First-principles data

Formula  Space group  Case  Functional  Theoretical band gap [eV]
Ag2CuO3  C2/c, monoclinic  +1.5% axial strain in the [100] direction  DFT (LDA)  0.00
H2Hg2SiO5  Imm2  -  HSE06@PBE  2.38
PbSi2Ge3  P3m1, trigonal  +0.75% equibiaxial strain in (0001)  DFT-PBEsol  0.00
L12 Fe3Ni  Pm-3m  at 3 GPa  DFT-PBE  0.00
TiTa3NbC5  Imm2  +0.75% uniaxial strain along [001]  DFT-PBE  0.00
InGaAl2Se6  P-3m1, trigonal  +3% equibiaxial strain in (10-10)  PBE+D3(BJ)  0.00
Sn2SeS3  R-3m, rhombohedral  -  DFT (LDA)  0.61
Hf2MoN3  P-3m1, trigonal  -1.2% equibiaxial strain in (0001)  DFT-r2SCAN  0.00